Crystal  Space group  Functional  Result
Fr<sub>2</sub>AsCl<sub>5</sub>  I4mm  r²SCAN+rVV10  computed electronic band gap 3.34 eV
NaAgSnCl<sub>6</sub>  P-31c  r²SCAN + SOC  spin splitting ΔE<sub>VB</sub> 0.00 meV; coefficient α of the SOC-induced valence-band spin splitting 0.00 eV Å; spin splitting of the conduction band 0.00 meV; spin-splitting coefficient α<sub>CB</sub> 0.00 eV Å
MgTi<sub>2</sub>Si<sub>4</sub>O<sub>12</sub>  P1  r²SCAN+U  3d-projected electron count per Ti site in the occupied bands 2.1; titanium 3d band centre (filled states only, valence band top at zero) -3.56 eV; 3p-projected electron count per Si site in the occupied bands 0.9; silicon 3p band centre (filled states only, valence band top at zero) -7.40 eV; 2p-projected electron count per O site in the occupied bands 5.2; oxygen 2p band centre (filled states only, valence band top at zero) -5.65 eV
C<sub>11</sub>H<sub>9</sub>FN<sub>2</sub>O<sub>3</sub>  P-1  r²SCAN+rVV10 shifted to the HSE06 gap  refractive index (589 nm, 44° from c) 1.51; refractive index n at 28° from [010] (λ = 589 nm) 1.84; refractive index (589 nm, 48° from c) 1.98